- BiPt₂La₂ (P4/mbm, tetragonal): r2SCAN+rVV10 ω_p 3.95 eV, r.m.s. Fermi speed 5.31 ×10⁵ m/s, interconnect figure of merit ρλ 18.0 ×10⁻¹⁶ Ω m², ħω_p,min 3.59 eV, maximum plasma frequency 4.59 eV, ρ_0λ along the best axis 14.4 ×10⁻¹⁶ Ω m²
- PtBaGeSi₂ (I4mm, tetragonal): DFT-r2SCAN ω_p 4.50 eV, r.m.s. Fermi speed 7.02 ×10⁵ m/s, interconnect figure of merit ρλ 17.9 ×10⁻¹⁶ Ω m², ħω_p,min 3.54 eV, maximum plasma frequency 4.92 eV, ρ_0λ along the best axis 15.6 ×10⁻¹⁶ Ω m²